We ran vdW-DF3-opt2 on the (100) surface of tetragonal In2Ga3P5 (I-4m2, No. 119) (film 4.0 angstroms in thickness) and found that its IP is 5.44 eV.

We ran PBEsol+D3(BJ) on the (110) surface of orthorhombic Hg2SeTe (Pmn21, No. 31) (film 12.0 angstroms in thickness) and found that its IP is 5.39 eV.

When the (001) surface of monoclinic Ge2Si3 (C2/c, No. 15) (15.5 Å slab, dangling bonds saturated with H) is calculated with mTASK, the IP is 4.75 eV.

When the (100) surface of monoclinic TeSe5 (C2, No. 5) (film 5.3 angstroms in thickness) is calculated with DFT (LDA), the IP is 6.03 eV.